* CaCu(PO₄)(OH) in P2₁2₁2₁: DFT-r2SCAN (remark: the magnetic order is undecided) net magnetization 0.11 μB/atom
* GdCuHg₁₀Se₄S₈ in P1, (1-10) surface plane: r2SCAN+rVV10 surface formation energy 0.43 J/m^2
* GdHg₃Cd₁₂PS₁₅ in R3m: r2SCAN+rVV10 volumetric mass density 5.34 g/cm³, formation energy ΔEcp relative to the most competing phases 96 meV/atom, atomisation energy per atom 2.95 eV atom⁻¹
* Y6CrO12 in R-3: DFT-r2SCAN atomic volume 13.1 Å3/atom
* copper tin telluride (Cu₂SnTe₃) in Imm2: r2SCAN+rVV10 shear modulus G 23 GPa, Young's modulus E 61 GPa
* Ga₆Te₅Se in Cmc2₁: DFT-HSE06 calculated band gap 1.22 eV
* Cd4Ta2O9 in P21/c: DFT-r2SCAN compression modulus 170 GPa
* nickel gallium telluride (Ni₅GaTe₂) in I4/mmm, (001) surface plane, slab: large: DFT-r2SCAN ΔE_ads(CO) at the r²SCAN level 0.07 eV
* Sr2Pt8As in Amm2, (151) surface: DFT-r2SCAN surface formation energy 1.34 J/m^2
* Mg14Cd7Zn14GeSe34 in Cm: HSEsol calculated band gap 1.39 eV
* magnesium ruthenium silicide (MgRu₃Si₄) in P-1: r2SCAN+rVV10 atomic volume 13.9 Å3/atom
* B9C2N9 in Pm: r2SCAN+rVV10 compression modulus 148 GPa